Computed values

Within PET-MAD-S 1.6 (machine-learned potential), Mo2CSi(11-20) surface (space group No. 187) (7.4 Å slab) is found to have a surface energy of 2.78 J/m².
Se at the Bi position (site 2 of 2) in BaBiO3 (barium bismuth oxide) (space group No. 146) (sublattice concentration 1/8) was studied in mBEEF, where its net spin moment of the cell equals 0.999 μB and its largest spin moment on one atom equals 0.178 μB.
Within r2SCAN meta-GGA, Mg3La2Pd2(100) surface (space group No. 12) (4.8 Å slab) is found to have a surface energy of 0.99 J/m².
Within HSE12s, Pd at the Rh position (next to 1 Co and 6 La) in La6Rh2CoPt (space group No. 146) (sublattice concentration 1/8) is found to have a density of states within about 0.4 eV of the Fermi level of 0.619 states/eV per atom.
The (10-11) facet of Y2Se3 (diyttrium triselenide) (space group No. 167) (11.7 Å slab) was studied in r2SCAN meta-GGA, where its ionization potential equals 5.70 eV.
Within optB88-vdW, Y6CoBr10(001) surface (space group No. 2) (8.4 Å slab) is found to have an electron affinity of 3.86 eV.
Within r2SCAN meta-GGA, the (001) surface of Ti3Cr2N5 (space group Immm) (21.9 Å film) is found to have a surface energy of 2.76 J/m².
Within optB88-vdW, NiPd7B4 (space group No. 8) (remark: doubtful: it includes the strain energy of another functional's geometry) is found to have an energy of formation of -0.21 eV per atom.